First-principles data

We ran r²SCAN on RbK3Os2O6 [P-3] and found that its E$_{coh}$ (SOC) is 4.42 eV/atom.

When Li$_{4}$IrO$_{5}$ [P$\bar{1}$, No. 2] is calculated with r²SCAN, the E$_{coh}$ (SOC) is 4.39 eV/atom.

When MgTiIr$_{2}$ [Fm$\bar{3}$m, No. 225] is calculated with r²SCAN, the E$_{coh}$ (SOC) is 5.63 eV/atom.

When WP$_{4}$O$_{13}$ [P$\bar{1}$, No. 2] is calculated with r²SCAN+rVV10, the E$_{coh}$ (SOC) is 5.46 eV/atom.

We ran r²SCAN on Rh$_{3}$Pt$_{4}$Zn$_{2}$ [C2/m, No. 12] and found that its E$_{coh}$ (SOC) is 4.61 eV/atom.

When Ca$_{3}$WO$_{5}$Cl$_{2}$ [Pnma, No. 62] is calculated with r²SCAN, the E$_{coh}$ (SOC) is 5.73 eV/atom.

We ran r²SCAN+rVV10 on PtTiF$_{6}$ [C2/m, No. 12] and found that its E$_{coh}$ (SOC) is 4.62 eV/atom.

When Na$_{2}$CaOsCl$_{8}$ [P2/m, No. 10] is calculated with r²SCAN+rVV10, the E$_{coh}$ (SOC) is 3.56 eV/atom.

We ran r²SCAN on Y4Ir3Cu [P4/mmm] and found that its E$_{coh}$ (SOC) is 5.63 eV/atom.

We ran r²SCAN on Ca$_{4}$Ta$_{2}$O$_{9}$ [P2$_{1}$/c, No. 14] and found that its E$_{coh}$ (SOC) is 6.60 eV/atom.

When K$_{3}$Sc$_{3}$HfS$_{8}$ [R$\bar{3}$m, No. 166] is calculated with r²SCAN, the E$_{coh}$ (SOC) is 4.95 eV/atom.

We ran r²SCAN on Ti$_{2}$Ni$_{2}$RhIrAl$_{2}$ [P$\bar{4}$m2, No. 115] and found that its E$_{coh}$ (SOC) is 5.50 eV/atom.